Computed values

| compound | space group | system | functional | result |
|---|---|---|---|---|
| PtAu2Zn | No. 123 | Ni on the Au site (Ni(Au)), 1 of 16 replaced | DFT (r2SCAN) | lattice constant a 3.928 Å; lattice constant c 4.064 Å; mean distance from the doped site to its 12 nearest neighbours 2.736 Å; change in volume per atom -1.333 % |
| hexagonal chromium disilicide | - | Y on the Cr site (Y(Cr)), doped with 11.1% yttrium | DFT (r2SCAN) | lattice constant a 4.499 Å; lattice constant c 6.367 Å; mean distance from the doped site to its 10 nearest neighbours 2.662 Å; change in volume per atom 6.972 % |
| Co2CuAl2 | No. 139 | - | DFT-PBEsol | lattice constant a 2.822 Å; lattice constant c 14.88 Å; density 6.598 g/cm³; mean distance to the nearest neighbour 2.463 Å; shortest distance between two atoms 2.430 Å |
| RhGa4 | No. 114 | - | DFT (r2SCAN) | lattice constant a 4.950 Å; lattice constant c 6.559 Å; density 7.889 g/cm³; mean distance to the nearest neighbour 2.538 Å; shortest distance between two atoms 2.538 Å |